Computed values

CsSc₂ZrAsTe₃ (R3m) by r²SCAN → modulus of rigidity (G) 28 GPa, Young's modulus (Y) 71 GPa
As2O3 (Pccn) by r²SCAN → magnetic moment 0.00 Bohr magnetons per atom
Zn₂Sc₃In₅Sn₂O₁₈ (P3) by r²SCAN → Eb (hydrogenic donor) 22.8 meV, hydrogenic donor radius 21.1 Å, static relative permittivity εr screening a point charge 14.9
Sm4Re3Al5 (P21) by r²SCAN (remark: 4f moments left out) → magnetic moment 0.00 Bohr magnetons per atom
Os₅Pd₂ (R3̄m) by r²SCAN → ρ 19.33 g/cm³, energy relative to competing phases 68 meV atom⁻¹, atomization energy per atom 6.90 eV atom⁻¹, DOS at EF 0.68 per eV per atom
GaAl₄Cr₂V₅O₁₈ (P1̄) by r2SCANh (remark: the magnetic order is undecided) → FM stabilisation energy against the most favourable competing order -35 meV per magnetic atom
Cs2ZrO3 (Cmcm) by HSE → magnetic moment 0.00 Bohr magnetons per atom
RaPt2 (P6/mmm) by r2SCAN+rVV10 → B0 87 GPa
Sr₃Ru₂O₉(011̄2) surface (R3̄m) by r²SCAN → surface energy γ 0.68 J/m2
Ba2GeTe4 (P21/m) by r2SCAN+rVV10 → magnetic moment 0.00 Bohr magnetons per atom
corundum-type iridium(III) oxide by r²SCAN → modulus of rigidity (G) 103 GPa, Young's modulus (Y) 273 GPa
rhenium trichloride (R3̄m) by r2SCAN+rVV10 → E_form -0.92 eV atom⁻¹; vs expt.: formation enthalpy -264 kJ/mol (298 K)